free pair of neutral ruthenium and tungsten atoms, lowest state found, head-on (180° c.m. scattering), c.m. energies by scalar-relativistic ωB97M-V (remark: not checked against measurements) -> classical turning point at 300 eV 0.941 Å, classical turning point at 1000 eV 0.717 Å, classical turning point at 3000 eV 0.528 Å
bare Mo(110), Cl atom (in Cl3Hf; bonded to Hf) of the adsorbed product of the step HfCl4 → HfCl3* + Cl*, coverage 0.89 per nm² by r2SCAN ΔSCF on r2SCAN+rVV10 geometries (remark: not checked against measurements; the product may have lower forms) -> initial-state part of BE(Cl 2p3/2) + Φ(adsorbate-free surface) − BE(2p3/2 of Hf-bonded Cl in HfCl4 gas) -0.65 eV
(110) NiAl with 9.7 F nm⁻² on its terrace, etch step *NiF + *F → NiF2(g) (the Ni is an adatom, and takes F from the terrace), surface unit cell of 0.92 nm² by r2SCAN+rVV10 (remark: not checked against measurements) -> reaction energy to the most stable adsorbed product state found -0.25 eV
gas-phase dissociation SiF(NMe2)3⁺ → Si(NMe2)3 + F⁺ by ωB97M-V//ωB97X-D3(BJ) (remark: not checked against measurements) -> D(0 K) 16.90 eV